First-principles data

* Ru2As3P (Pm): GLLB-SC electron band mass 0.65 m0
* Mg4Ag4Bi3Sb (No. 107): HSE06 calculated band gap E_g 0.00 eV
* Sb2STe2 (P2/m): LDA volume per atom 28.2 Å³ per atom
* LaPd5Al4 (P4/mmm): PET-OMat-S (machine-learned potential) lowest zone-center optical phonon frequency (negative if imaginary) 47.91 cm⁻¹